First-principles data

According to PET-MAD-S 1.6+D3(BJ) (machine-learned potential), Br_S in berndtite (tin disulfide) in P-3m1, trigonal (+1.6% biaxial strain in the (0001) plane, 1/18 doping) has a substitution energy E_sub of -0.6 eV. At the PBE level, neutral V_S (site 1 of 2) in a sheet of O5S3W4 (36-atom supercell) (remark: doubtful) shows an E_vac − E_CBM of 4.4 eV.